NiAs-type nickel monotelluride (P6$_{3}$/mmc, hexagonal), -2% uniaxial strain along [0001] / GGA-PBEsol / mean transverse normal strain: 0.591 %